r2SCAN+rVV10 predicts that LiOH in P4/nmm has an avg. Bader vol. (Li) of 3.0 Å³, an avg. Bader vol. (O) of 19.3 Å³ and an avg. Bader vol. (H) of 3.3 Å³.

DFT (r2SCAN) predicts that CoCrB in Pnma has a mean atomic volume of 9.2 Å^3/atom.

DFT (r2SCAN) gives PtAgF6 in P-1 a m_e* of 13.00 mₑ.

hybrid DFT (HSE06) predicts that Y4NpN5 in I4/m has a theoretical band gap E_g of 0.00 eV.

DFT (r2SCAN) predicts that Rh3Nb2Ca in P4/mmm has an Im ε_inter at ħω = 3 eV of 20 and an Im ε_inter at ħω = 5 eV of 12.

DFT (r2SCAN) predicts that Hf4CoSi in I422 has a Hf 5d partial density of states at the Fermi level per eV per Hf atom of 0.75, a Co 3d partial density of states at the Fermi level per eV per Co atom of 0.43 and a Si 3p partial density of states at the Fermi level per eV per Si atom of 0.092.

DFT (r2SCAN) predicts that Tl2SrP2O6 in C2/m has a Tl 6s electron count per atom (filled states) of 1.9, a barycentre of the filled part of the Tl 6s band referenced to the valence band edge E_v of -3.10 eV, a Tl 6p electron count per atom (filled states) of 0.5, a barycentre of the filled part of the Tl 6p band referenced to the valence band edge E_v of -2.96 eV, a P 3p electron count per atom (filled states) of 1.5 and a barycentre of the filled part of the P 3p band referenced to the valence band edge E_v of -5.27 eV.

r2SCAN+rVV10 shifted to the HSE06 gap gives SrThP2 in R-3m a zero-frequency electronic refractive index of 3.26, an electronic part of the relative permittivity (ε_el) of 10.6, a RI at 589 nm of 3.34, a double refraction at long wavelengths of 0.244, a 589 nm birefringence of 0.434 and an E_onset (direct absorption, α = 1/μm) of 1.21 eV.

DFT (r2SCAN) gives La3Al4Ge4 in C2/m a spectral width of the hyperbolic regime of 0.00 eV and an average interband ε₂ between 800 and 2500 nm of 46.

DFT (r2SCAN) gives Ni5AlSb in P4/mmm an intensity reflection coefficient at 450 nm of 54 %, an intensity reflection coefficient at 550 nm of 65 %, an intensity reflection coefficient at 633 nm of 68 % and an intensity reflection coefficient at 650 nm of 69 %.

r2SCAN+U shifted to the HSE06 gap predicts that TlCr(SO4)2 in C2/m has a n(589 nm) nearly ⊥ bc of 1.74, a b-axis refractive index at 589 nm of 1.76 and an index of refraction at 589 nm for light polarized 8° from the c-axis of 1.77.

DFT (r2SCAN) predicts that Al4AgLa2Ge3 in P-4m2 has a minimum aluminum–germanium bond distance d_min of 2.59 Å, a minimum silver–aluminum bond distance d_min of 2.60 Å and a minimum lanthanum–aluminum bond distance d_min of 3.31 Å.

DFT (r2SCAN) predicts that the 121Sb Mössbauer spectrum of sudburyite (PdSb) in P63/mmc has a Sb isomer shift relative to InSb of -0.74 mm/s, a Sb Mössbauer quadrupole coupling constant e²qQ of -2.26 mm/s, an EFG V_zz (Sb) of 5.16 ×10²¹ V/m² and a Sb quadrupolar asymmetry parameter η_Q of 0.00.

DFT (r2SCAN) gives Sn3GaHf5 in P63/mcm an Im ε_inter at ħω = 0.5 eV of 41, an Im ε_inter at ħω = 0.75 eV of 34, an Im ε_inter at ħω = 1 eV of 23, an Im ε_inter at ħω = 1.25 eV of 20, an Im ε_inter at ħω = 1.5 eV of 16 and an Im ε_inter at ħω = 2 eV of 18.

DFT (r2SCAN) gives Pd3Ca4 in C2/m an optical dielectric constant (real part, 633 nm) of -6.2 and an optical dielectric constant (imaginary part, 633 nm) of 7.1.

DFT (r2SCAN) gives bøgvadite (Al4SrBa2Na2F20) a Ba quadrupolar coupling constant C_Q (absolute value) of 46.7 MHz, a position of the highest-frequency peak in the barium NQR spectrum of 24.2 MHz, an EFG V_zz (Sr) of -10.1 ×10²¹ V/m², a Sr quadrupolar asymmetry parameter η_Q of 0.30, a Sr quadrupolar coupling constant C_Q (absolute value) of 74.5 MHz and a position of the highest-frequency peak in the strontium NQR spectrum of 12.3 MHz.